## Cu (space group Fm-3m, No. 225), unsupported (111) film with a thickness of 1.24 nm, made, 6 atomic planes, ordered array of 9 O adatoms per nm² on the upper surface, at 300 K, current flow in the [1-21] direction
r²SCAN results
remark: not checked against measurements; magnetic here, unlike the bulk, perhaps spuriously; functionals differ widely on its moments
ballistic conductance per width: 13.3 G₀/nm
ballistic conductance per cross-sectional area: 0.835 ×10¹⁵ S/m²
ratio to the bulk's ballistic conductance per area: 0.740
ratio to the bulk's conductivity (at the same constant relaxation time): 0.519
share of the ballistic conductance in the majority spin channel: 55 %
ratio to the clean film's ballistic conductance (along the same crystal direction): 0.740

## Ag at the Σ13 (431) symmetric tilt grain boundary about [-111] in bcc Mo, one impurity atom per 1.01 nm²
r²SCAN results
remark: only its sign was checked against measurements
Rice-Wang change in the work of separation per solute atom (negative if embrittling) (solute at its most stable site on either fracture surface): -1.58 eV
change in the work of separation per area (solute at its most stable site on either fracture surface): -0.25 J/m²